{"compound": "W2ReS3Se3", "space_group": "Cm", "system": "2D sheet, 1L", "method": "MS-B86bl", "remark": "doubtful: it includes the strain energy of another functional's geometry", "formation enthalpy [eV atom⁻¹]": -0.42}
{"compound": "Y8RuCu2", "space_group": "C2/m", "system": "(110) slab, 9.6 Å thick layer", "method": "r2SCAN meta-GGA", "electron work function [eV]": 2.97}
{"compound": "Sc8BiSb3S4", "space_group": "Fmm2", "method": "HSE06 hybrid DFT", "average volume per atom [A^3/atom]": 21.9}
{"compound": "CrPt2Al4", "space_group": "C2/m", "system": "Ga_{Al} defect (11-fold site), substitution level 1/24", "method": "DFT (PBEsol)", "electronic DOS in a window of about ±0.4 eV centered on the Fermi energy [states/eV per atom]": 0.237, "total spin moment per cell [μB]": 0.019, "largest local spin magnetic moment μ_spin [μB]": 2.834}
{"compound": "Cd8S5SeTe2", "space_group": "Pmm2", "system": "neutral Cd vacancy (site 1 of 6), 32-atom cell, from the pure elements", "method": "r2SCAN+D4", "remark": "doubtful: it includes the strain energy of another functional's geometry", "formation energy E_f [eV]": 3.21}
{"compound": "CaCu2Al", "space_group": "P6_3/mmc", "method": "r2SCAN meta-GGA", "remark": "doubtful", "electronic DOS in a window of about ±0.4 eV centered on the Fermi energy [states/eV per atom]": 0.433}
{"compound": "BeZn3SeS3", "space_group": "R3m", "method": "HSE06 hybrid DFT", "Debye temperature from elastic wave velocities [K]": 381.0}
{"compound": "TaSi2", "space_group": "P3_212", "system": "Sb_{Ta} defect, substitution level 1/9", "method": "optB86b-vdW", "remark": "doubtful: it includes the strain energy of another functional's geometry", "substitution energy E_sub [eV]": 5.37}
{"compound": "NbFeB4", "space_group": "P6/mmm", "system": "V_{Fe}^0 defect, 24 atoms per supercell", "method": "HSEsol", "electronic DOS in a window of about ±0.4 eV centered on the Fermi energy [states/eV per atom]": 0.208}
{"compound": "GdP", "space_group": "Fm-3m", "system": "(001) slab, 11.3 Å thick layer", "method": "DFT-LDA", "electron work function [eV]": 4.16}
{"compound": "ZrTi2Al5", "space_group": "I4/mmm", "system": "Ge_{Al} defect (next to 8 Al and 4 Zr), substitution level 1/25", "method": "MACE-MPA-0 (machine-learned potential)", "substitution energy E_sub [eV]": 0.40}
{"compound": "NaLi3Cu2As2", "space_group": "Pm", "method": "HSE06 hybrid DFT", "remark": "doubtful: it includes the strain energy of another functional's geometry", "alloy formation enthalpy from the Cmcm parent compounds Na2CuAs and Li2CuAs [meV atom⁻¹]": 27.60}
{"compound": "Ca3La2", "space_group": "R-3m", "system": "Ca_{i}^0 defect, 35 atoms per supercell", "method": "HSE06 hybrid DFT", "electronic DOS in a window of about ±0.4 eV centered on the Fermi energy [states/eV per atom]": 1.043}
{"compound": "Mo2S2SeTe", "system": "2D sheet", "method": "DFT-LDA", "remark": "doubtful", "CBM depth below vacuum [eV]": 3.95}
{"compound": "Zr2TaWC4", "space_group": "P2/m", "system": "Mo_{Ta} defect, substitution level 1/4", "method": "DFT (PBEsol)", "substitution energy E_sub [eV]": 1.45}
{"compound": "Y2Pd5Ag", "space_group": "I4/mmm", "system": "Y_{Pd}^0 defect (next to 8 Pd and 4 Y), 32 atoms per supercell", "method": "r2SCAN+SOC", "electronic DOS in a window of about ±0.4 eV centered on the Fermi energy [states/eV per atom]": 0.275}
{"compound": "Ir2NiCu2Al3", "space_group": "Cmm2", "system": "neutral Cu vacancy, 32-atom cell, from the pure elements", "method": "r2SCAN+rVV10+SOC", "remark": "doubtful: it includes the strain energy of another functional's geometry", "formation energy E_f [eV]": 1.17}
{"compound": "In5P4Sb", "system": "(010) slab, t_film ≈ 11 Å, surface ∥ parent {110}_cubic, outermost P → As", "method": "r2SCAN meta-GGA", "calculated minimum direct band gap [eV]": 0.713}
{"compound": "AuCu4Si", "space_group": "C2/m", "system": "Cu_{Au}^0 defect, 24 atoms per supercell, pure elements as reference", "method": "r2SCAN meta-GGA", "formation energy E_f [eV]": 0.36}
{"compound": "TaNb2Mo3", "space_group": "Cmmm", "system": "(010) slab, 9.2 Å thick layer", "method": "HISS+SOC", "calculated band gap [eV]": 0.00}
{"compound": "TaMoS4", "space_group": "R3m", "system": "Fe_{Ta} defect, substitution level 1/4", "method": "r2SCAN+D3(BJ)", "substitution energy E_sub [eV]": 2.24}
{"compound": "CaRuFeP2", "space_group": "I-4m2", "method": "r2SCAN+rVV10", "electronic DOS in a window of about ±0.4 eV centered on the Fermi energy [states/eV per atom]": 0.390}
{"compound": "Hf4Ti2CN5", "space_group": "P1", "system": "V_{Hf}^0 defect (site 2 of 4), 24 atoms per supercell, pure elements as reference", "method": "HSE06 hybrid DFT", "remark": "doubtful: it includes the strain energy of another functional's geometry", "formation energy E_f [eV]": 3.03}
{"compound": "Ni2B", "space_group": "I4/mcm", "measured": "a = 4.98, c = 4.24 Å (CuAl2 type (C16))", "method": "r2SCAN meta-GGA", "a [angstrom]": 4.927, "lattice parameter c [angstrom]": 4.216}